Simulation summary

DFT-PBE predicts that Mg3Se4Zn (P-43m, No. 215) has a hole mass (harmonic mean over directions) of 0.431 m_e, a shear modulus (Hill average) of 18.20 GPa, a Young's modulus (Hill average) of 48.47 GPa, an elastic constant C11 of 62.52 GPa and an elastic constant C12 of 40.63 GPa. DFT-PBE predicts that WMo3Se8 (Pmm2) (+3.6% shear strain between [100] and [010]) has a hole mass (harmonic mean over directions) of 0.856 m_e. DFT-PBE gives La2CrO6 (I-42m) (-1.5% biaxial strain in the (001) plane, other dimensions held) (remark: doubtful) a hole mass (harmonic mean over directions) of 2.453 m_e. GFN1-xTB (tight binding) predicts that GeO8Ti3 (P3m1, No. 156) (ε_biax = +2% in the (11-20) plane, all other strains zero) (remark: doubtful) has a hole mass (harmonic mean over directions) of 2.437 m_e. DFT-PBEsol gives MgO5Zn4 (R3m, No. 160) ((0001)-plane biaxial strain: +3%) a hole mass (harmonic mean over directions) of 0.627 m_e, an energy relative to the unstrained cell of 16.39 meV/atom and a mean in-plane stress, positive in tension of 7.396 GPa. DFT-PBE predicts that Mg2Zn3S4Se (R3m) (+4.5% uniaxial strain along [11-20]) has a hole mass (harmonic mean over directions) of 0.629 m_e, an energy relative to the unstrained cell of 8.651 meV/atom and a uniaxial stress, positive in tension of 2.800 GPa. DFT-PBE gives Hg6Si2O7 (C2/m) a hole mass (harmonic mean over directions) of 0.674 m_e. DFT-PBE gives SnZnGe2N4 (Cm) (remark: doubtful: the gap is so narrow that the bands may be inverted) a hole mass (harmonic mean over directions) of 0.766 m_e. PBE+D3(BJ) gives PtS4Ti (P2/m, No. 10) (remark: doubtful: the gap is so narrow that the bands may be inverted) a hole mass (harmonic mean over directions) of 0.443 m_e. DFT-PBE predicts that MoS2Se2W (P-6m2, No. 187) (+1% strain along [1-100], no Poisson relaxation) has a hole mass (harmonic mean over directions) of 0.730 m_e. DFT-PBE predicts that KLuS2 (R-3m, No. 166) has a hole mass (harmonic mean over directions) of 0.511 m_e. optB88-vdW gives MoTe4W (P-6m2, No. 187) ((0001)-plane biaxial strain: -0.75%) (remark: doubtful) a hole mass (harmonic mean over directions) of 0.600 m_e. DFT (LDA) gives a 2D sheet of BiGeSbTe4 a hole mass (harmonic mean over directions) of 0.425 m_e. DFT-r2SCAN predicts that Pb7S6Se (C2/m) (+2% uniaxial strain along [001]) has a hole mass (harmonic mean over directions) of 0.151 m_e, an energy relative to the unstrained cell of 1.839 meV/atom and a uniaxial stress, positive in tension of 1.111 GPa. AM05 predicts that InN3Sc2 (Immm, No. 71) (-3.6% strain along [100], no Poisson relaxation) has a hole mass (harmonic mean over directions) of 0.544 m_e. PBE+D3 predicts that AsGa3PSb (Imm2, No. 44) has a hole mass (harmonic mean over directions) of 0.093 m_e. mBJ gives BaSrPb2O6 (Pmma) (Pmma order with 67% unlike pairs) (remark: doubtful) a hole mass (harmonic mean over directions) of 0.767 m_e. DFT-r2SCAN predicts that Si3Sn (P-4m2, No. 115) has a hole mass (harmonic mean over directions) of 0.168 m_e. DFT-PBEsol predicts that AlGaLi2O4 (C2/m, No. 12) ((010)-plane biaxial strain: -3%) (remark: doubtful) has a hole mass (harmonic mean over directions) of 1.532 m_e. DFT-PBEsol predicts that MgZnO2 (P3m1) (-2% biaxial strain in the (0001) plane) has a hole mass (harmonic mean over directions) of 0.843 m_e, an energy relative to the unstrained cell of 6.502 meV/atom and a mean in-plane stress, positive in tension of -4.331 GPa. DFT-r2SCAN gives double perovskite Cl6Cs2NaSc (remark: doubtful) a hole mass (harmonic mean over directions) of 1.747 m_e. DFT-r2SCAN gives Ca2Zn3Se2Te3 (R3m) a hole mass (harmonic mean over directions) of 0.496 m_e. PBE+D4 gives CdS (P6_3mc, No. 186) (cell parameters taken from CdSe) a hole mass (harmonic mean over directions) of 0.314 m_e. Measurements on unstrained CdS (P63mc) find a hole mass of 0.8 m_e (300 K). GLLB-SC gives a 2D sheet of Br4CdPb (+1% equibiaxial in-plane strain) a hole mass (harmonic mean over directions) of 1.259 m_e.